DFT results

- Cd2OS (Cmc2_1, orthorhombic): HSE06 + SOC S_undoped(600 K) with DOS scattering -857 μV K⁻¹, S_undoped(900 K) with DOS scattering -561 μV K⁻¹